Calculated properties

compound; method; remark; shortest interatomic distance to W at the equilibrium adsorption site (lowest in energy) [Å]; had at the global-minimum site (zero at the clean surface's outermost atom) [Å]; atoms-in-molecules (AIM) charge at the lowest-energy site [e]; abs(μ_spin) on the adatom (Hirshfeld, lowest site) [Bohr magnetons]
W adatom (single) on W(110), top layer W_3Al in composition; r2SCAN+rVV10; the added element's arrangement is assumed; 2.46; 1.61; -0.37; 0.00